According to transition-state theory on HSE06-D3(BJ)//r2SCAN+rVV10, the etch step (*N)2(*NH)GeF + HCl(g) → (*N)2GeClF···*NH2 (HCl adding across the Ge-N back bond (to *NH); Ge in place of the reacting Si atom) on β-Si3N4(0001) with NH2 and NH coverages of 6.0 and 6.0 nm⁻² (1.50 nm² surface cell) (remark: r2SCAN+rVV10 missed its lab check on barriers; a higher saddle may lie on the way; a proton is already shared or passed in the adsorbed state) has a log10 k (k in s⁻¹, reaction from the adsorbed state, 25 °C) of -7.8, a log10 k (k in s⁻¹, reaction from the adsorbed state, 250 °C) of 1.2 and a log10 k (k in s⁻¹, reaction from the adsorbed state, 600 °C) of 6.0.

According to transition-state theory on r2SCAN+rVV10, the etch step (*Ge)(*Si)(*SiH)Ge(OH) + H2O(g) + H2O(g) → (*Ge)(*SiH)Ge(OH)2 + *SiH + H2O(g) (H2O breaking the Ge-Si back bond, with a second H2O as the proton's relay) on H-terminated Si0.5Ge0.5(100)-(2×1) with one H per dimer atom (at the reacting Ge, whose initial neighbours O, Si, Si and Ge sit at 1.81, 2.40, 2.48 and 2.45 Å, with cleavage of the 2.40 Å bond, lateral cell area 1.22 nm²) (remark: this method missed its lab check on barriers; one random arrangement of the alloy) has a log10 k (k in s⁻¹, reaction from the adsorbed state, 25 °C) of -19.8, a log10 k (k in s⁻¹, reaction from the adsorbed state, 250 °C) of -6.5 and a log10 k (k in s⁻¹, reaction from the adsorbed state, 600 °C) of 0.6.

According to transition-state theory on r2SCAN+rVV10, the etch step (*Ge)3GeF + H2O(g) + H2O(g) → (*Ge)3Ge(OH) + HF(g) + H2O(g) (H2O replacing F, with a second H2O as the proton's relay) on F-terminated Ge(111) with one F per top-layer Ge atom (1.25 nm² surface cell) (remark: this method missed its lab check on barriers; the products lie above the transition state) has a log10 of the surface reaction rate constant in s⁻¹ at 25 °C, from the adsorbed state of 10.0, a log10 of the surface reaction rate constant in s⁻¹ at 250 °C, from the adsorbed state of 11.2 and a log10 of the surface reaction rate constant in s⁻¹ at 600 °C, from the adsorbed state of 11.8.

According to transition-state theory on HSE06-D3(BJ)//r2SCAN+rVV10, the etch step (*O)2Si(CH3)2 + HF(g) + NH3(g) → (*O)SiF(CH3)2 + *OH + NH3(g) (HF breaking the Si-O back bond, with NH3 as the proton's relay) on amorphous SiO2 with 4.1 Si-CH3 per nm² (at the Si that starts bonded to O at 1.64, O at 1.65, C at 1.84 and C at 1.85 Å, whose 1.64 Å bond breaks, 1.45 nm² cell) (remark: r2SCAN+rVV10 missed its lab check on barriers; may include the release of crowding strain; one patch of a glass that a learned potential made; one site of one small amorphous model) has a log10 k (k in s⁻¹, reaction from the adsorbed state, 25 °C) of -7.0, a log10 k (k in s⁻¹, reaction from the adsorbed state, 250 °C) of 0.6 and a log10 k (k in s⁻¹, reaction from the adsorbed state, 600 °C) of 4.6.

According to transition-state theory on r2SCAN+rVV10, the reaction H* + H* → H2(g) (recombinative desorption) at two bonded surface atoms (Ga-H and As-H) on otherwise clean GaAs(110), strained by +1.5% in its plane (1.39 nm² cell) (remark: this method missed its lab check on barriers; a higher saddle may lie on the way) has a log10 of the rate constant in s⁻¹ at 400 °C of 3.2, a log10 of the rate constant in s⁻¹ at 550 °C of 5.0 and a log10 of the rate constant in s⁻¹ at 700 °C of 6.3.

According to transition-state theory on rev-vdW-DF2//r2SCAN+rVV10, the reaction N-TiBr3* + NH3 → N-TiBr2(NH2)* + HBr (co-reactant's ligand exchange; following N-H* + TiBr4 → N-TiBr3* + HBr; the grafted Ti is bonded to one N and two NH of the surface) on TiN(111), with a full layer of NH in the places of the next N (0.93 nm² cell) (remark: r2SCAN+rVV10 missed its lab check on barriers; a higher saddle may lie on the way; a lower path may exist; the products lie above the transition state) has a log10 of the surface reaction rate constant in s⁻¹, starting from the adsorbed state, at 300 °C of -1.0 and a log10 of the surface reaction rate constant in s⁻¹, starting from the adsorbed state, at 400 °C of 1.0.

According to transition-state theory on rev-vdW-DF2//r2SCAN+rVV10, the ligand transfer Cl* + Sn(acac)2 → acac* + SnCl(acac), which hands acac to a top La atom (originally bonded to 8 Cl) on LaCl3(10-10) facet (1.96 nm² surface cell) (remark: r2SCAN+rVV10 missed its lab check on barriers; the products lie above the transition state) has a log10 k (k in s⁻¹) at 150 °C, starting from an intermediate of 9.4, a log10 k (k in s⁻¹) at 250 °C, starting from an intermediate of 10.0 and a log10 k (k in s⁻¹) at 350 °C, starting from an intermediate of 10.4.

According to transition-state theory on RPBE//r2SCAN+rVV10, the reaction WCl5 → WCl4* + Cl* (dissociative adsorption) on bare Cu(110) (1.08 nm² cell) (remark: r2SCAN+rVV10 missed its lab check on barriers) has a log10 of the surface reaction rate constant in s⁻¹, starting from the adsorbed state, at 100 °C of 10.2, a log10 of the surface reaction rate constant in s⁻¹, starting from the adsorbed state, at 200 °C of 10.7, a log10 of the surface reaction rate constant in s⁻¹, starting from the adsorbed state, at 300 °C of 11.1 and a log10 of the surface reaction rate constant in s⁻¹, starting from the adsorbed state, at 400 °C of 11.3.

According to transition-state theory on r2SCAN+rVV10, the reaction CH3* + H* → CH4(g) (recombinative desorption) at two neighbouring top atoms (Ga-CH3 and Ga-H) on Al0.5Ga0.5N(0001) with H covering the rest of the surface (three in four outer atoms covered by H, A = 1.02 nm²) (remark: this method missed its lab check on barriers; one random arrangement of the alloy) has a log₁₀(k/s⁻¹) for barrier crossing at 700 °C of 0.8, a log₁₀(k/s⁻¹) for barrier crossing at 900 °C of 2.9 and a log₁₀(k/s⁻¹) for barrier crossing at 1100 °C of 4.4.

According to transition-state theory on r2SCAN+rVV10, the reaction OH* + tBuOH → OtBu* + H2O (surface group's replacement) on β-phase Ga2O3(010) surface after hydroxylation, with areal densities of 5.8 nm⁻² for terminal OH and 5.8 nm⁻² for bridging OH (1.37 nm² surface cell) (remark: not checked against measurements; the barrier may be largely the molecule's release from another site; the products lie above the transition state) has a log10 of the surface reaction rate constant in s⁻¹, starting from the adsorbed state, at 100 °C of 1.6, a log10 of the surface reaction rate constant in s⁻¹, starting from the adsorbed state, at 200 °C of 4.0, a log10 of the surface reaction rate constant in s⁻¹, starting from the adsorbed state, at 300 °C of 5.5 and a log10 of the surface reaction rate constant in s⁻¹, starting from the adsorbed state, at 400 °C of 6.5.

At the transition-state theory on HSE06-D3(BJ)//r2SCAN+rVV10 level, the ligand transfer F* + BBr3 → Br* + BFBr2, which hands Br to a top Zn atom (originally bonded to 5 F) on ZnF2(110) facet (1.65 nm² surface cell) (remark: r2SCAN+rVV10 missed its lab check on barriers; a higher saddle may lie on the way; a lower path may exist; the products lie above the transition state) shows a log10 of the surface reaction rate constant in s⁻¹ at 150 °C, from the adsorbed state of 8.6, a log10 of the surface reaction rate constant in s⁻¹ at 250 °C, from the adsorbed state of 9.5 and a log10 of the surface reaction rate constant in s⁻¹ at 350 °C, from the adsorbed state of 10.1.

According to transition-state theory on r2SCAN+rVV10, the reaction H* + H* → H2(g) (recombinative desorption) at two bonded surface atoms (Ga-H and N-H) on otherwise bare GaN(10-10) with its in-plane lattice constants changed by +1.5% (1.35 nm² surface cell) (remark: this method missed its lab check on barriers) has a log10 of the rate constant in s⁻¹ at 700 °C of 1.5, a log10 of the rate constant in s⁻¹ at 900 °C of 3.5 and a log10 of the rate constant in s⁻¹ at 1100 °C of 5.0.

At the transition-state theory on HSE06-D3(BJ)//r2SCAN+rVV10 level, the reaction O-H* + AlMe3 → O-AlMe2* + CH4 (first ligand exchange) on amorphous Al2O3 with 7.2 OH per nm² (1.11 nm² cell) (remark: r2SCAN+rVV10 missed its lab check on barriers; one patch of a glass that a learned potential made) shows a log10 of the surface reaction rate constant in s⁻¹, starting from the adsorbed state, at 100 °C of 8.2, a log10 of the surface reaction rate constant in s⁻¹, starting from the adsorbed state, at 200 °C of 9.2, a log10 of the surface reaction rate constant in s⁻¹, starting from the adsorbed state, at 300 °C of 9.8 and a log10 of the surface reaction rate constant in s⁻¹, starting from the adsorbed state, at 400 °C of 10.2.

According to transition-state theory on rev-vdW-DF2//r2SCAN+rVV10, the reaction OH* + H* → H2O(g) (recombinative desorption) at two neighbouring top atoms (Al-OH and Al-H) on (0001) surface of AlN, hydrogen-terminated away from the reaction site (three-quarters of the surface atoms H-terminated, A = 1.00 nm² per cell) (remark: r2SCAN+rVV10 missed its lab check on barriers; a higher saddle may lie on the way; the products lie above the transition state) has a log10 of the rate constant in s⁻¹ at 1100 °C of 5.3, a log10 of the rate constant in s⁻¹ at 1350 °C of 6.5 and a log10 of the rate constant in s⁻¹ at 1600 °C of 7.3.

According to transition-state theory on RPBE//r2SCAN+rVV10, the reaction OH* → O* + H* (decomposition of an adsorbed fragment; the group's H moves to a surface N atom that is three or more bonds from its site, and its O atom bonds to a surface In atom that is two bonds from its site) at two bonded surface atoms (In-OH and N-H) on otherwise clean (10-10)-oriented InN surface (1.61 nm² surface cell) (remark: r2SCAN+rVV10 missed its lab check on barriers) has a log10 of the rate constant in s⁻¹ at 400 °C of 4.8, a log10 of the rate constant in s⁻¹ at 550 °C of 6.1 and a log10 of the rate constant in s⁻¹ at 700 °C of 7.0.

At the transition-state theory on r2SCAN+rVV10 level, the reaction H* + H* → H2(g) (recombinative desorption) at two bonded surface atoms (In-H and As-H) on otherwise clean (110)-oriented GaAs surface (1.35 nm² surface cell) (remark: this method missed its lab check on barriers; a higher saddle may lie on the way) shows a log10 of the rate constant in s⁻¹ at 400 °C of 2.8, a log10 of the rate constant in s⁻¹ at 550 °C of 4.7 and a log10 of the rate constant in s⁻¹ at 700 °C of 6.0.

At the transition-state theory on HSE06-D3(BJ)//r2SCAN+rVV10 level, the reaction O-H* + AlMe3 → O-AlMe2* + CH4 (first ligand exchange) on hydroxyl-covered (0001) face of hexagonal La2O3 with an areal density of 10.0 OH nm⁻² (1.20 nm² surface cell) (remark: r2SCAN+rVV10 missed its lab check on barriers) shows a log10 of the surface reaction rate constant in s⁻¹, starting from the adsorbed state, at 100 °C of 3.0, a log10 of the surface reaction rate constant in s⁻¹, starting from the adsorbed state, at 200 °C of 5.0, a log10 of the surface reaction rate constant in s⁻¹, starting from the adsorbed state, at 300 °C of 6.3 and a log10 of the surface reaction rate constant in s⁻¹, starting from the adsorbed state, at 400 °C of 7.2.